Simulation summary

r²SCAN+rVV10 gives CaKBr3 [Pnma] a formation energy per atom of -2.20 eV atom⁻¹. r²SCAN+U predicts that CrFe3O6 [P-1] has a formation energy per atom of -1.87 eV atom⁻¹. r²SCAN+rVV10 gives CsSrTeCl [P4/mmm] a formation energy per atom of -2.14 eV atom⁻¹. GGA-PBEsol gives BaK2P6 [P6/mcc] a formation energy per atom of -0.57 eV atom⁻¹. r²SCAN+rVV10 predicts that Sc2O(OH)2Br2·H2O [P-1] has a formation energy per atom of -2.07 eV atom⁻¹. r²SCAN+rVV10 predicts that Ni3MnKAs3 [Cmcm] has a formation energy per atom of -0.31 eV atom⁻¹. r²SCAN+U predicts that Ba2MnRhO6 [P-3m1] has a formation energy per atom of -2.21 eV atom⁻¹. r²SCAN+U predicts that CoMgSr3O6 [R-3c] has a formation energy per atom of -2.43 eV atom⁻¹. r²SCAN predicts that BaSbO3 [Fm-3m] has a formation energy per atom of -2.20 eV atom⁻¹. r²SCAN predicts that NaF6B [C2/m] has a formation energy per atom of -2.37 eV atom⁻¹. r²SCAN predicts that Fe8Nb4Y [P6/mmm] has a formation energy per atom of -0.01 eV atom⁻¹. r²SCAN predicts that Mn5MgAs4 [Ima2] has a formation energy per atom of -0.47 eV atom⁻¹. r²SCAN gives In4IrBa [Pmma] a formation energy per atom of -0.48 eV atom⁻¹. r²SCAN predicts that Zn5Pd4Rh [P4/mmm] has a formation energy per atom of -0.58 eV atom⁻¹. r²SCAN gives EuIrAl2 [Cmcm] a formation energy per atom of -0.78 eV atom⁻¹. r²SCAN predicts that V3Ni5B12 [Pm] has a formation energy per atom of -0.43 eV atom⁻¹.